Computed values

According to r2SCAN molecular dynamics, the recoil ejection of F from the surface of restructured form of amorphous HfO2 with F (kick along the outward normal to the F atom, which has 2 F-Hf bonds to the surface and lies 1.66 Å below the highest atom, 1.19 nm² cell at 0 K, one trajectory after a recoil of 10.02 eV) (remark: a learned potential made the glass) has a ΔE_pot at 55.55 fs of 7.20 eV and a ΔE_pot at 68.13 fs of 7.46 eV.
According to r2SCAN molecular dynamics, the recoil ejection of SiCl from the surface of Cl/SiO2(101) (α-cristobalite, Cl coverage 4.9 nm⁻²) (kick along the outward normal to the group SiCl as a whole, which has 3 Si-O bonds to the surface and whose Si lies 1.88 Å below the highest atom, 1.63 nm² cell at 0 K, one trajectory after a recoil of 39.05 eV) has a ΔE_pot at 4.97 fs of 2.92 eV, a ΔE_pot at 10.02 fs of 7.72 eV, a ΔE_pot at 15.19 fs of 11.36 eV, a ΔE_pot at 21.38 fs of 13.66 eV, a ΔE_pot at 27.75 fs of 15.35 eV and a ΔE_pot at 33.41 fs of 16.76 eV.
According to r2SCAN molecular dynamics, the recoil ejection of F from the surface of initially bare Al(110), then modified (added F: 17.8 per nm²) (kick along the outward normal to the F atom, which has 2 F-Al bonds to the surface and is outermost, 0.90 nm² cell at 0 K, one trajectory after a recoil of 10.02 eV) (remark: the fragment may still share charge with the slab where its flight was stopped) has a ΔE_pot at 5.48 fs of 1.47 eV, a ΔE_pot at 11.65 fs of 3.66 eV, a ΔE_pot at 17.64 fs of 5.07 eV, a ΔE_pot at 26.08 fs of 6.22 eV, a ΔE_pot at 36.04 fs of 6.96 eV and a ΔE_pot at 45.6 fs of 7.28 eV.
At the r2SCAN molecular dynamics level, the recoil ejection of MoO from the surface of 1L MoS2 with 0.7 O_S substitutions per nm² (kick along the outward normal to the group MoO as a whole with ligands that it shared with its neighbours, which has 5 Mo-S and 2 O-Mo bonds to the surface and whose Mo lies 1.63 Å below the highest atom, 1.40 nm² cell at 0 K, one trajectory after a recoil of 19.47 eV) shows a ΔE_pot at 98.91 fs of 11.45 eV, a ΔE_pot at 118.22 fs of 13.43 eV, a ΔE_pot at 140.23 fs of 14.64 eV, a ΔE_pot at 166.65 fs of 14.92 eV, a ΔE_pot at 199.31 fs of 14.63 eV and a ΔE_pot at 238.52 fs of 14.95 eV.
According to r2SCAN molecular dynamics, the recoil ejection of H from the surface of initially bare Si(100), with buckled dimers (p(2×2)), then modified (added HBr: 0.8 per nm²) (kick along the outward normal to the H atom, which has 1 H-Si bond to the surface and lies 0.63 Å below the highest atom, 1.18 nm² cell at 0 K, one trajectory after a recoil of 3.687 eV) has a ΔE_pot at 2.14 fs of 1.10 eV, a ΔE_pot at 4.96 fs of 2.49 eV, a ΔE_pot at 9.22 fs of 3.11 eV and a ΔE_pot at 15.28 fs of 3.36 eV.
According to r2SCAN molecular dynamics, the recoil ejection of AlF2 from the surface of reconstructed a-Al2O3 surface with OH, further modified with 7.2 HF per nm² (kick along the outward normal to the group AlF2 as a whole, which has 1 Al-O and 2 Al-F bonds to the surface and whose Al lies 1.99 Å below the highest atom, 1.11 nm² cell at 0 K, one trajectory after a recoil of 11.28 eV) (remark: may be off, as the trajectory didn't conserve energy well; a learned potential made the glass) has a ΔE_pot at 104.8 fs of 6.55 eV, a ΔE_pot at 125.8 fs of 6.62 eV, a ΔE_pot at 149.8 fs of 5.74 eV and a ΔE_pot at 173.54 fs of 6.19 eV.